DFT results

Formula; Space group; System; Theory; Computed energy gap E_g of the underlying band structure (overlap taken as negative) [eV]
Na2CuSb; Cmcm, no. 63; temperature: 600, doping: 19; r2SCAN's bands with HSE06's correction to the gap (without spin-orbit coupling); 0.98